When a Li substitutional in Nb is calculated with DFT (PBEsol) (remark: this method makes the host too soft in shear; a doubtful electronic state; this method missed its lab check), the biaxial strain coefficient of the formation energy, (110) plane, tensile strain positive is 16 meV/% and the slope of defect formation energy vs. axial tensile strain, uniaxial stress in the [100] direction is 10 meV/%.